| Formula | Symmetry | Case | Method | Remark | Result |
|---|---|---|---|---|---|
| hexagonal PtZn3Eu4Ba4O15 | P63mc, hexagonal | - | hybrid DFT (HSE06) | - | computed band gap 1.98 eV |
| orthorhombic Pt7RuV4 | Cmm2, orthorhombic | (110) facet | DFT (LDA) | - | surface energy 2.47 J/m2 |
| orthorhombic TaCuCs2Se4 | Fddd, orthorhombic | - | r2SCAN+rVV10 | - | volume 33.0 Å³/atom |
| Ta3Ru | P4/nmm | - | DFT (r2SCAN) | - | net magnetic moment 0.00 μB/atom |
| triclinic Au4Pt5Pd3 | P-1, triclinic | (001) facet, slab: large | DFT (r2SCAN) | - | adsorption energy of O by r2SCAN 2.68 eV; adsorption energy of OOH by r2SCAN 4.20 eV; adsorption energy of O less that of OOH by r2SCAN -1.52 eV |
| CsRbSiTe3 | C2/m | - | r2SCAN+rVV10 | - | mean surface energy of the equilibrium shape 0.20 J/m²; share of the equilibrium shape on its main form of face 43 %; flatness of the equilibrium shape 1.22; elongation of the equilibrium shape 1.21; sphericity of the equilibrium shape 0.90; formation energy of a 5 nm particle -0.749 eV per atom |
| tetragonal Au3Li | I4/mmm, tetragonal | - | DFT (r2SCAN) | - | bulk modulus 117 GPa |
| orthorhombic Cr2TiB4 | Immm, orthorhombic | spin-restricted | DFT (r2SCAN) | - | density 5.55 g/cm³; cohesive energy 5.83 eV/atom; states at Fermi level 0.499 per eV per atom |
| monoclinic ordered RhSb0.25As0.75 | Pm, monoclinic | - | r2SCAN+rVV10 | - | net magnetic moment 0.00 μB/atom |
| monoclinic Ir2HgSe4 | P21/m, monoclinic | - | DFT (r2SCAN) | - | net magnetic moment 0.00 μB/atom |
| tetragonal SnIn2HgP4 | I-4, tetragonal | - | DFT-PBEsol | - | bulk modulus 66 GPa |
| Cu2Se | P4212 | - | DFT (r2SCAN) | - | bulk modulus 26 GPa |
| tetragonal Al2GaCo | P42/mnm, tetragonal | (111) facet | DFT (r2SCAN) | on the Ga2Al side of (111), nearest to Co | barrier to splitting gaseous H2 in r2SCAN 0.11 eV |
| trigonal V6Ti6Zn8N9 | P-3, trigonal | (0001) facet | DFT (r2SCAN) | - | surface energy 0.89 J/m2 |
| Al16Sb19 | R3 | - | the study of doping limits (r2SCAN+rVV10, against HSE06's band edges) | - | p-type doping limit above the valence-band top 0.33 eV; n-type doping limit below the conduction-band bottom 0.15 eV; lower doping limit 0.15 eV |
| tetragonal Au3Co2Ta3 | P4/mmm, tetragonal | - | DFT (r2SCAN) | - | net magnetic moment 0.00 μB/atom |